Simulation summary

| compound | space group | system | method | remark | result |
|---|---|---|---|---|---|
| monoclinic gallium oxide | - | Sb$_\text{Ga}$ center, lowest-energy configuration for each charge state | HSE06 hybrid DFT | not checked against measurements | transition level above the valence band top at a hydrostatic volume change of -1.5% (+2/0) 3.611 eV; transition level above the valence band top at a hydrostatic volume change of +1.5% (+2/0) 3.449 eV; transition level above the valence band top at -2% biaxial strain in the (001) plane (+2/0) 3.704 eV; transition level above the valence band top at +2% biaxial strain in the (001) plane (+2/0) 3.250 eV; transition level above the valence band top at -1% strain under uniaxial stress along [100] (+2/0) 3.560 eV; transition level above the valence band top at +1% strain under uniaxial stress along [100] (+2/0) 3.496 eV |
| reaction Ru(cymene)(chd)* → Ru(cyclo[C(CH(CH3)2)CHCHC(CH2)CHCH])(chd)* + H* on Ru(0001) precovered with 5.0 H per nm² | - | 1.59 nm² cell, chd: 1,3-cyclohexadiene, cymene: p-cymene | harmonic transition-state theory on optB88-vdW//rev-vdW-DF2 | the same calculation in rev-vdW-DF2 missed its lab check on clean surfaces' barriers; the search may have missed a lower arrangement of the layer; may be too fast, as any rise to the separated fragments isn't counted | log10 of the forward rate constant in s⁻¹ (200 °C) 9.7; log10 of the forward rate constant in s⁻¹ (300 °C) 10.4; log10 of the forward rate constant in s⁻¹ (400 °C) 10.8 |
| zinc-blende AlAs | F-43m | Sn on Al's site, with the pure elements as reservoirs | rev-vdW-DF2 with HSE06 band edges | not checked against measurements | formation energy with Fermi level in mid gap 1.23 eV; most stable charge with Fermi level in mid gap 1 e |
| gas-phase dissociation AlCl2(NMe2)⁻ → AlCl(NMe2) + Cl⁻ | - | - | ωB97M-V//ωB97X-D3(BJ) | not checked against measurements | dissociation energy at 0 K 2.20 eV |
| reaction N(CH3)2* → CH3NCH2* + H* on Si-terminated tetragonal MoSi2(112) precovered with 1.6 N(CH3)2 per nm² | - | lateral cell area: 1.24 nm² | RPBE//rev-vdW-DF2 | not checked against measurements | reaction energy (each species adsorbed separately) 0.36 eV |
| 4H-silicon carbide | No. 186 | V$_\text{C}$ center, 4H polytype, charge +1, spin 1/2, on the quasi-cubic site of C, about Cs symmetry, nucleus: Si with 3 C at 1.85 to 1.90 Å, with the most spin | DD-PBE0 on HSE06 geometries | - | net spin on the atom (in its Voronoi cell) 0.184 electrons |
| MgO | Fm-3m | Al on Mg's site, charge +1, no free-carrier scattering, 1e20 defects/cm³ | HSE06 (partly with r2SCAN force constants) + T-matrix and Boltzmann transport | the same calculation in r2SCAN missed its lab check on dopants that give free carriers; the defect's scattering is probably a little low | mean phonon-defect scattering rate from the force-constant change alone (2 THz) 0.072 ns⁻¹; mean phonon-defect scattering rate from the force-constant change alone (3 THz) 0.36 ns⁻¹; mean phonon-defect scattering rate from the force-constant change alone (4 THz) 1.1 ns⁻¹; mean phonon-defect scattering rate from the force-constant change alone (6 THz) 15 ns⁻¹; mean phonon-defect scattering rate from the force-constant change alone (8 THz) 68 ns⁻¹; mean phonon-defect scattering rate from the force-constant change alone (12 THz) 71 ns⁻¹ |
| tetragonal (P42/nmc) Hf0.5Zr0.5O2 with Si on 9.38% of the cation sites | - | stress-free, one quasi-random Zr15Hf14Si3O64 cell | r2SCAN+rVV10 | the tetragonal cell is distorted, and is tetragonal only on average | mean Bader charge of Si 3.31 e; mean Bader charge of Hf 2.74 e; mean Bader charge of Zr 2.70 e; mean Bader charge of O -1.39 e |
| the gas-phase reaction Mn(iPr-amd)2 + H2O → Mn(OH)(iPr-amd) + HiPr-amd | - | iPr-amd: N,N'-diisopropylacetamidinato | r2SCAN-D4//PBE0-D3(BJ) | not checked against measurements | reaction enthalpy at 298 K 48.2 kJ/mol |
| glassy InGaZnO$_{4}$ | - | In atom (with a share of the trapped electrons; neighbours O at 2.07, 2.18 and 2.38 Å; nearest metal Ga at 2.81 Å; 4.03 Å from the defect) at an O vacancy holding one H (charge -1; as H on metal; the missing O was bonded to 3 In and 1 Zn; nearest metals In at 2.1 Å, Zn at 2.3 Å, In at 2.5 Å, In at 2.8 Å and Ga at 3.0 Å) | r2SCAN meta-GGA | such values missed their lab check, which had only other elements; a learned potential made the glass; it may ionize in a larger cell; metals trap two of the electrons, and in HSE06 such forms are almost never as stable as charge +1; includes a lasting rearrangement of the glass | quadrupole coupling C_Q of ¹¹⁵In -436 MHz; field-gradient asymmetry η 0.47 |
| aqueous cleavage of the Zn-O bond of Zn(OH)(H2O)2-OZn(OH)(H2O)2 (a cluster model of an oxide of In, Ga, Zn or Sn, such as IGZO or ITO) by NH2OH (by its O) | - | pathway with the entering group first bound to the metal, at 1 M etchant with 3 more explicit waters | ωB97M-V/SMD//B3LYP-D4 | this method missed its lab check; includes the metal's uptake of water; the metal may hold too few waters; forms with a further bridge, which can be much lower, were left out | Gibbs energy of the reactant complex relative to the separated reactants (25 °C) -8.4 kJ/mol; Gibbs energy of the first transition state relative to the separated reactants (Zn-O forms, 25 °C) 16.3 kJ/mol; Gibbs energy of the intermediate relative to the separated reactants (with the bond whole and a new group other than water on the metal, 25 °C) -8.1 kJ/mol; Gibbs energy of the second transition state relative to the separated reactants (Zn-O breaks, 25 °C) 29.9 kJ/mol; Gibbs energy of the product complex relative to the separated reactants (25 °C) 15.1 kJ/mol |
| orthorhombic Hf0.5Zr0.5O2 between TiN(111) electrodes with 5.6 more O per nm² | - | O atom (bonded to 2 Zr at 2.03 to 2.09 Å and 1 Hf at 2.05 Å; 3.8 Å into the orthorhombic Hf0.5Zr0.5O2 from the electrode's outer plane that the polarization points away from) in a stack | LAK ΔSCF on r2SCAN geometries | atoms' shifts narrowly missed their lab check; one small model of the interface; the oxide has a head-to-head domain wall; the oxide's binding energies are probably too high | core-level O 1s binding energy (from the Fermi level, calibrated to one measured line) 531.25 eV |
| a-In–Ga–Zn–O with cation ratio In:Ga:Zn = 1:1:4 | - | O atom (bonded to 4 Zn; 3.74 Å from the defect) at an O vacancy (charge +2; the missing O was bonded to 2 Ga and 1 Zn; nearest metals Zn at 2.6 Å, Ga at 3.0 Å, Zn at 3.1 Å, Ga at 3.1 Å and In at 3.1 Å) | LAK on r2SCAN geometries | such values missed their lab check; a learned potential made the glass; includes a lasting rearrangement of the glass | quadrupole coupling C_Q of ¹⁷O -1.43 MHz |
| C$_{2}$H$_{2}$/TiN(100) with mixed N/Ti termination | - | - | detailed balance with unit sticking on rev-vdW-DF2 | this method missed its lab check on binding energies | log10 of the desorption rate constant in s⁻¹ (200 °C) 9.9; log10 of the desorption rate constant in s⁻¹ (300 °C) 11.1; log10 of the desorption rate constant in s⁻¹ (400 °C) 11.9 |
| wurtzite BeO | P63mc | Co on Be's site | HSE06 hybrid DFT | less sure for a partly filled d or f shell; the host's gap may be too narrow; this method missed its lab check | transition level above valence band (-2/-3) 9.16 eV; transition level below conduction band (-2/-3) 0.41 eV |
| atomic Cl adsorbed on bare amorphous HfO2 | - | coverage 0.84 per nm² | r2SCAN+rVV10 | not checked against measurements; one small patch, and a learned potential made the glass | adsorption energy (negative if bound) -1.86 eV; adsorption energy (against half a free Cl2 molecule) -0.55 eV |
| SiO$_{2}$ cluster model Si(OH)$_{2}$F-OSiH$_{3}$ at the first transition state of its H$_{2}$SO$_{4}$-facilitated Si–O hydrolysis in water | - | 3 further explicit waters, etchant at 1 mol/L, its parts already together, associative path; at this point: Si-O forms | ωB97M-V/SMD//B3LYP-D4 | - | Si-O Wiberg bond order (bond to the leaving group) 0.73; intrinsic atomic orbital charge on the central Si 1.97 e; intrinsic atomic orbital charge on the leaving O -1.02 e; Si-O Wiberg bond order (forming bond) 0.19 |
| Al1 Au1 | No. 11 | 0.2 at% Al above stoichiometry, axes chosen so that β = 92° | r2SCAN + transition-state theory with r2SCAN vibrations | this method missed its lab check on diffusion in compounds; a lower path may exist | Arrhenius activation energy at 300 °C of the net-transport (not tracer) diffusivity of Au (across (001)) 1.63 eV; log10 of the net-transport (not tracer) diffusivity of Au in cm²/s at 100 °C (across (001)) -24.4; log10 of the net-transport (not tracer) diffusivity of Au in cm²/s at 300 °C (across (001)) -16.9; log10 of the net-transport (not tracer) diffusivity of Au in cm²/s at 400 °C (across (001)) -14.7; prefactor of the net-transport (not tracer) diffusivity of Au (across (001)) 0.003 cm²/s; activation volume of the net-transport (not tracer) diffusivity of Au (across (001)) 0.84 atomic volumes |
| acetylacetone (enol) adsorbed on bare θ-TaN(0001), ending in Ta | - | coverage 1.12 per nm², intact | rev-vdW-DF2 | the same calculation in r2SCAN+rVV10 missed its lab check; the surface is metastable, as it has a lower form | adsorption energy (negative if bound) -3.64 eV |
| gas-phase reaction Hf(CH3O)3Cp + Si(NH2)4 → Hf(CH3O)2(NH2)Cp + Si(NH2)3(OCH3) | - | second reactant: a molecular model of an amino group; surface modeled: silicon nitride | transition-state theory with Eckart tunneling on r2SCAN-D4//ωB97X-D3(BJ) | not checked against measurements; another of the model's groups binds in the highest saddle, which may lie too low; overstated, as the saddle lies below the reactants | log10 of the rate constant in cm³ molecule⁻¹ s⁻¹ (100 °C, high-pressure limit) -17.0; log10 of the rate constant in cm³ molecule⁻¹ s⁻¹ (200 °C, high-pressure limit) -17.0; log10 of the rate constant in cm³ molecule⁻¹ s⁻¹ (300 °C, high-pressure limit) -17.0; log10 of the rate constant in cm³ molecule⁻¹ s⁻¹ (400 °C, high-pressure limit) -16.9 |
| reaction AlH3(N(CH3)3)* → AlH2(N(CH3)3)* + H* on Al-terminated θ-CuAl2(001) precovered with 15.7 Al per nm² | - | lateral cell area: 1.46 nm² | rev-vdW-DF2 | this method missed its lab check on clean surfaces' barriers | activation barrier from the adsorbed reactant 0.15 eV; energy of the transition state relative to the gas-phase reactant -0.95 eV; energy of the transition state less that on the clean surface, both relative to the gas 0.15 eV |
| gas-phase silylation TiCpCl3 + SiH4 → Ti(SiH3)Cl3 + CpH | - | - | PW6B95-D3(BJ)//ωB97X-D3(BJ) | not checked against measurements | reaction enthalpy at 298 K 192.6 kJ/mol |
| low quartz (silica) | - | H$_\text{i}$-Mg$_\text{Si}$ pair, net spin moment: 1 μB for charge -2, 0 μB for charge -3 | HISS | one charge is never the lowest (negative U); the pair isn't bound at some charges; an unsure charge correction; one vibration describes it poorly; such barriers missed their lab check, and real ones can be far lower | classical capture barrier from the configuration-coordinate curves (electron capture at charge -2) 0.77 eV; Marcus capture barrier (electron capture at charge -2) 0.16 eV; Marcus capture barrier (hole capture at charge -3) 1.00 eV |
| a-In–Ga–Zn–O with cation ratio In:Ga:Zn = 4:2:3 | - | H atom (neighbours Zn at 1.65 Å (which has 3 O), Ga at 1.85 Å (3 O); nearest O at 2.50 and 2.54 Å) at an O vacancy holding one H (charge -1; as H on metal; the missing O was bonded to 1 In, 1 Ga and 1 Zn; nearest metals Ga at 1.4 Å, In at 1.8 Å, Zn at 2.2 Å, In at 3.2 Å and Zn at 3.3 Å) | HSE06 on r2SCAN geometries | such values missed their lab check, which had only other elements; a learned potential made the glass; it may ionize in a larger cell; metals trap two of the electrons, and in HSE06 such forms are almost never as stable as charge +1 | quadrupole coupling C_Q of ²H 0.055 MHz; field-gradient asymmetry η 0.57 |